Zr10AlSnSb4 (C2), neutral Zr-on-Sb antisite, 32-atom cell | r2SCAN meta-GGA | average outward breathing displacement of the defect's nearest neighbours -0.021 Å | maximum atomic displacement in the host lattice 0.126 Å
tetragonal BaCrS2 (barium chromium sulfide) (P4/nmm) | r2SCAN meta-GGA | magnetization M 1.00 Bohr magnetons per atom
orthorhombic Ga3In3As5Sb (Pmm2) | HSE06 hybrid DFT | calculated widest gap in the density of states around EF 0.423 eV | calculated E_gap (HOMO-LUMO) 0.423 eV
orthorhombic TaW3Mo4 intermetallic (Immm), (010)-oriented surface, 8.9 Å thick film | r2SCAN meta-GGA | mean NN distance 2.683 Å | slab thickness between the outermost nuclei 6.808 Å | separation of the closest pair of atoms 2.661 Å
trigonal CoAs2O6 (10-11) (P-31m), 9.1 Å thick film | r2SCAN meta-GGA (remark: not the ground state) | largest local magnetic moment (spin contribution) 2.674 μB
rhombohedral Hf2PtNiSi2 (hafnium platinum nickel silicide) (R3m), Ag at the Pt position, sublattice concentration 1/4 | DFT (PBEsol) | ΔE_sub 3.18 eV
RuCo3Cu2 (Amm2), neutral Cu vacancy (next to 6 Co and 6 Cu), 36-atom cell, from the pure elements | r2SCAN meta-GGA (remark: doubtful) | formation enthalpy 1.27 eV
hexagonal MgPd3Au3 intermetallic (P6_3/m), Cd at the Pd position, sublattice concentration 1/12 | rMS-RPBEl (remark: doubtful: it includes the strain energy of another functional's geometry) | ΔE_sub -0.06 eV
monoclinic Cs4RuO4 (cesium ruthenium oxide) (C2/m) | DFT (PBEsol) | mean atomic volume 23.7 A^3/atom
tetragonal Ni4Zn intermetallic (I4/m), (101)-oriented surface, 8.9 Å thick film | DFT (PBEsol) | surface energy per unit area 2.64 J/m2
Nb3CN2 (P21), As substituting for N (site 1 of 2), 1 in 8 | r2SCAN+SOC | electronic DOS in a window of about ±0.4 eV centered on the Fermi energy 0.360 states/eV per atom
Ti2Ni2Ga (P4/mbm), neutral Ni vacancy, 30-atom cell | rMS-RPBEl | electronic DOS in a window of about ±0.4 eV centered on the Fermi energy 0.676 states/eV per atom
rhombohedral ZrHgS2 (zirconium mercury sulfide) (R-3m), (11-20)-oriented surface, 5.4 Å thick film | DFT (PBEsol) | VBM depth below vacuum 4.78 eV
Li7TaO6 (R3), Mn substituting for Li (site 1 of 3), 1 in 14 | LDA+U | calculated widest gap in the density of states around EF 2.789 eV | calculated E_gap (HOMO-LUMO) 0.000 eV
monoclinic SrZn2F6 (strontium zinc fluoride) (C2/m), neutral Zn-site vacancy, simulation box of 36 atoms | HSE06 hybrid DFT | calculated widest gap in the density of states around EF 5.870 eV | calculated E_gap (HOMO-LUMO) 0.026 eV | largest local magnetic moment (spin contribution) 0.265 μB
cubic ordered Sr0.125Ca0.875 (Fm-3m), Zr at the Sr position, sublattice concentration 1/4 | r2SCAN meta-GGA | cell length a 11.15 Å | mean dopant-site bond length (CN = 12) 3.752 Å | ΔV/V (per-atom volumes) -3.352 %
ScCrS3 (R-3), Lu substituting for Sc, 1 in 6 | v2-sregTM | calculated widest gap in the density of states around EF 1.068 eV | calculated E_gap (HOMO-LUMO) 1.068 eV
trigonal La2Zn3Al6 intermetallic (P31m), Zr at the La position, sublattice concentration 1/6 | r2SCAN+SOC | electronic DOS in a window of about ±0.4 eV centered on the Fermi energy 0.252 states/eV per atom
cubic ZrN, Pt at the Zr position, sublattice concentration 1/27 | rev-vdW-DF2 (remark: doubtful: it includes the strain energy of another functional's geometry) | ΔE_sub 5.75 eV
rhombohedral NaAg2AlF6 (sodium silver aluminum fluoride) (R-3), neutral interstitial H, 30-atom simulation cell, with respect to the elemental phases | DFT (PBEsol) | formation enthalpy 1.26 eV
TiTaRu6 (P4/mmm), neutral Ru vacancy (next to 8 Ru, 2 Ta and 2 Ti), 32-atom cell | r2SCAN+SOC | electronic DOS in a window of about ±0.4 eV centered on the Fermi energy 1.075 states/eV per atom
Ca2Ge3O8 (C2/m), (110) surface, 10.3 Å film | r2SCAN meta-GGA | surface energy per unit area 0.99 J/m2
hexagonal YNb2B6 (yttrium niobium boride) (P6/mmm), (10-10)-oriented surface, 4.7 Å thick film | DFT (PBEsol) | vacuum work function 4.88 eV
Mo5S3Se7 (Cm), sheet, 1 layer | MS0 (remark: doubtful: it includes the strain energy of another functional's geometry) | E_form -0.70 eV/atom